Simulation summary

1. lanthanum platinum borocarbide (I4/mmm), (001)-oriented surface, outermost layer half a layer of Pt, subsurface B: r2SCAN meta-GGA work function 4.40 eV
2. CdGeAsP (Cc), (001)-oriented surface, outermost layer half a layer of AsP, subsurface CdGe, from the bulk band edges: HSE06 hybrid DFT electron affinity 4.39 eV
3. K(H2S)(SH) (Cmc21): r²SCAN+rVV10 nearest neighbours (H–S) 1.35 Å, nearest neighbours (K–S) 3.24 Å
4. Bi3Se4 (R-3m), dilute Mn solute: r²SCAN+rVV10 (remark: it replaces Bi) heat of solution at saturation -0.11 eV, change of volume -16.6 Å³ per solute atom, solute moment 4.5 μB